KHI2 (space group R-3m) by HSE06 hybrid DFT => bulk modulus 7 GPa